1. Rh3LuB [Pm-3m], using the ScRh3B cell parameters: PBEsol density of states N(E) averaged over approximately EF ± 0.2 eV 0.618 states/eV per atom, ħω_p (directional average) 3.932 eV, ρ × λ (directional average) 11.70 10⁻¹⁶ Ω m²
2. rocksalt scandium monosulfide [Fm-3m], uniaxial strain ε = +2.4% along [001]: optB86b-vdW in-plane ρλ product 8.363 10⁻¹⁶ Ω m², ρλ along the c-axis 8.837 10⁻¹⁶ Ω m²